ordered CsCd0.5Hg0.5Br3 in No. 225 by PET-OMat-S (machine-learned potential) → highest phonon frequency at q = 0 for the cell used in the calculation 156.5 cm-1
zinc-blende ZnS by PET-MAD-S 1.6+D3(BJ) (machine-learned potential) → highest phonon frequency at q = 0 for the cell used in the calculation 329.6 cm-1